Simulation summary

outward migration of oxygen at the Si-terminated (112) face of tetragonal WSi₂ (O coverage 4.8 nm⁻² (4 per cell), least strongly bound atom, lowest-energy site at depth 2.15–4.3 Å → lowest-energy subsurface site at depth ≤ 2.15 Å, others stay on the surface) was studied in BEEF-vdW on rescaled rev-vdW-DF2 geometries (remark: not checked against measurements; a lower route may have been missed), where its ZPE-uncorrected overall barrier equals 0.74 eV. A Nb_{Zn} center in ordered Mg₀.₂₅Zn₀.₇₅Se (P4̄3m) (ordered compound, μ_i set to the pure elements) was studied in r²SCAN with HSE06 band edges (remark: not checked against measurements), where its defect formation enthalpy with the Fermi energy at midgap equals 1.43 eV and its stable charge state q at midgap E_F equals 1 e. Within transition-state theory on RPBE with r²SCAN+rVV10's prefactor, a single Ti atom adsorbed on Mo(211) (remark: the same calculation in r2SCAN+rVV10 missed its lab check on barriers; the prefactor is assumed, and may be tenfold off) is found to have a k_ex per path, adatom ↔ surface atom (T = 25 °C) of 2.9e-09 s⁻¹, a k_ex per path, adatom ↔ surface atom (T = 100 °C) of 4.8e-05 s⁻¹, a k_ex per path, adatom ↔ surface atom (T = 250 °C) of 3.1 s⁻¹ and a k_ex per path, adatom ↔ surface atom (T = 400 °C) of 1400 s⁻¹. 14.9 HCl nm⁻² on initially bare 4H-SiC(112̄0) (1.07 nm² slab cell) was studied in r²SCAN+rVV10 (remark: a rebuilt layer, which a real surface needn't reach; from a provisional projection), where its average ICOHP of the intact Si–C back bonds before surface modification (lifted surface Si bonded to 2 added Cl) equals -8.88 eV and its average ICOHP of the intact Si–C back bonds after modification for a lifted surface Si atom bonded to 2 added Cl equals -6.86 eV. Within PBEsol, rutile-type TiO₂ with 1 substitutional In on the Ti sublattice and 1 interstitial H per 16-formula-unit cell (most stable ordering identified (P1), optimized at zero stress, undistorted rutile axes labeled so that a ≤ b) (remark: not checked against measurements; the rutile cell can't hold a distortion that may lower it; the cell is polar, so this may be a frozen ferroelectric's response; undoped rutile TiO2 comes out much too soft; includes local shifts around the defects) is found to have a point-charge polarization with formal ionic charges of 8.0 μC/cm2. Within r²SCAN+rVV10, hexafluoroacetylacetone (enol) adsorbed on hydroxylated bixbyite In2O3(111), with 3.4 bridging OH per nm² (coverage 0.56 per nm², intact) (remark: at best metastable, as a reacted form is lower in r2SCAN+rVV10) is found to have a q_ads (Bader, net) of -0.24 e and an adsorbate-induced shift of the vacuum level of 0.44 eV. wurtzite ZnO with Sn on 4.17% of the cation sites and compensating vacancies on 4.17% of the cation sites (stress-free, one quasi-random Zn44Sn2O48 cell, lowest unconstrained path found for polarization reversal in 48 formula units) was studied in r2SCAN (remark: not checked against measurements), where its energy barrier for polarization reversal equals 46.9 meV per formula unit. Within r2SCAN, interstitial H next to a vacancy of Ti in TiSi2 (Cmcm) (remark: not checked against measurements) is found to have an E_f − E_f,min for H sites, Ti-rich limit bounded by zero native defect formation energy of 3.03 eV, an E_f − E_f,min for H sites, Si-rich limit bounded by zero native defect formation energy of 0.00 eV and an E_f − E_f,min for H sites at mid-range chemical potentials of 1.20 eV. the reaction Ru(CH3C(CH2)CHC(CH2)CH2)(dmpd)* → Ru(dmpd)* + CH3C(CH2)CHC(CH2)CH2* on Ru(10-15) (dmpd: 2,4-dimethylpentadienyl) was studied in harmonic transition-state theory on rev-vdW-DF2 (remark: this method missed its lab check on barriers; only an estimate, as no saddle converged), where its 200 °C forward rate constant, log10(k/s⁻¹) equals 6.1, its 300 °C forward rate constant, log10(k/s⁻¹) equals 7.4, its 400 °C forward rate constant, log10(k/s⁻¹) equals 8.3 and its log10 of the backward rate constant in site⁻¹ s⁻¹ at 300 °C and unit coverages equals -0.5. An As_{O} center in tetragonal TiBaO₃ (Wyckoff 1b site, 2-fold coordinated by Ti, mean neighbour distance 2.05 Å) was studied in r2SCAN (remark: the perfect host is probably unstable at 0 K), where its closest arsenic–oxygen distance, charge state +7 equals 1.76 Å and its off-center displacement of As (charge state +7) equals 1.67 Å. Within PBEsol on r²SCAN geometries, Cu interstitial at the (111) coherent twin boundary in InAs (F4̄3m) (rotation-type twin, total supercell charge +1) (remark: not checked against measurements) is found to have a minimum segregation energy over sites in the planar fault, for the side of the polar fault on which the defect has the lower energy, negative if bound to the fault of -0.018 eV. The band of the antisymmetric Ga-N stretch of NH bonded to three Ga (mixed with the Ga-O stretch of OH bonded to Ga; 11 modes per cell) on GaN(10-10), with one OH on each top Ga and one H on each top N (1.0 nm² cell) was studied in rev-vdW-DF2 (remark: not checked against measurements; less sure, as it couples to atoms that were held), where its IR intensity per cell with the field normal to the surface equals 1.9 km/mol.